Calculated properties

When H_i in a-In-Si-O (In:Si = 5:1) is calculated with HSE06 (remark: a learned potential made the glass; not checked against measurements; some of its traps are shallow in r2SCAN, and may ionise in a larger cell), the standard deviation over sites of the energy difference ΔE (hydroxyl adjacent to two trapped electrons minus hydride) at charge -1 is 0.41 eV.